Simulation summary

1. rock-salt CdSe: LDA enthalpy of formation -0.51 eV atom⁻¹; vs experiment: CdSe (P63mc): formation enthalpy -136.4 kJ/mol